DFT results

an In dangling bond (backed by two As and one O) near the interface of HfO2 on In-terminated InAs(001), 0.3 Å into the InAs from interface 1, the upper cation-terminated (001) face of InAs against HfO2, total charge 0, reaction: among the atoms of In• + HF, a step that breaks As-In and F-H and forms As-H / RPBE (remark: one path at one site in one model; not checked against measurements) / energy change from the isolated neutral dangling bond and gaseous HF to the initial state 0.54 eV / final-state energy on the reaction path, measured from the unreacted neutral dangling bond and isolated HF 0.25 eV
Ge dangling-bond center with three Ge-O back bonds near the interface of nitrided GeO2 on (001)-oriented Ge, 5.1 Å into the amorphous GeO2 from interface 1, total charge 0, reaction: Ge• + HF → Ge-F + H / r2SCAN+rVV10 (remark: one path at one site in one model; the released atom ends up bonded, not free; not checked against measurements) / energy change from the isolated neutral dangling bond and gaseous HF to the initial state -0.54 eV / E_TS relative to neutral DB + HF(g) 1.07 eV / final-state energy on the reaction path, measured from the unreacted neutral dangling bond and isolated HF -0.62 eV